Computed values

Compound & System & Theory & Average distance between Zn and the ligand's coordinating N [Å] & Average Zn–OH₂ bond length [Å] & H-bond count with outer waters (solute as donor) & Number of HOH···solute hydrogen bonds from the outer waters \\
\hline
aqueous species Zn(NCS)(H$_2$O)$_5$⁺ & octahedral, singlet, ligand bound by 1 N; ligand, in any protonation state: thiocyanate & B3LYP-D4/C-PCM with 12 explicit outer waters & 2.072 & 2.159 & 9 & 5 \\